Simulation summary

Formula & Symmetry & System & Method & Result \\
\hline
NaLi2Sr2GaAs2Te2 & P21/c & - & r2SCAN+rVV10 & magnetic moment per atom 0.00 Bohr magnetons per atom \\
hexagonal GST-147(0001) & - & - & band alignment in G0W0 (on r2SCAN's bands) & IP (G0W0) 5.12 eV; depth of the G0W0 conduction band minimum below the vacuum level at the most stable surface 4.54 eV \\
Co8Ir15Zn9 & P-6m2 & - & r2SCAN & crystallographic density Dx 15.37 g cm⁻³; energy relative to competing phases 57 meV atom⁻¹; cohesive energy of the solid 5.01 eV atom⁻¹; Fermi-level density of states 0.53 per eV per atom \\
TiTaW2C4 & P-3m1 & neutral C vacancy, C-rich & r2SCAN & ΔEf -0.54 eV \\